{"compound": "Li3NiCoMnO6", "space_group": "C2, No. 5", "method": "PBE+D3", "highest phonon at Γ with LO-TO splitting [cm⁻¹]": 630}